According to HISS, a vacancy on the Si site near the interface of SiO2 and relaxed Si0.5Ge0.5 (001) (8.9 Å into Si0.5Ge0.5 from interface no. 2, site having 2 Ge and 2 Si atoms as bonding partners) (remark: one site in one model; not converged with the cell's size; the same calculation in HSE06 missed its lab check) has a (0/-1) charge transition level above the VBM of Si0.5Ge0.5 of 0.68 eV and a (-1/-2) charge transition level above the VBM of Si0.5Ge0.5 of 0.79 eV.